First-principles data

1. cubic Sr8Al12O24TeSe (P-43m), (211) surface: DFT (r2SCAN) surface energy 1.32 J/m²
2. tetragonal Pd2AuBi (P4/mmm): r2SCAN+rVV10 energy of formation -0.12 eV per atom
3. trigonal Sr2Bi2Se5 (P-3m1): HSE06+D3 calculated band gap 1.13 eV
4. tetragonal Pt3Cu2 (I4/mmm), (001) surface: DFT (r2SCAN) surface energy 2.00 J/m²
5. monoclinic La3CuO6 (P2/m): r2SCAN+U energy of formation -3.03 eV per atom
6. orthorhombic Ba3PdSb2 (Pnma), (013) surface: r2SCAN+rVV10 surface energy 0.59 J/m²
7. orthorhombic TmGaS3 (Ama2): HSE06+D3 energy of formation -1.56 eV per atom
8. cubic La12Ni6Cd (Im-3): DFT (r2SCAN) density 6.65 g/cm³, energy above competing phases -13 meV/atom, cohesive energy 4.26 eV/atom, states at Fermi level 0.93 per eV per atom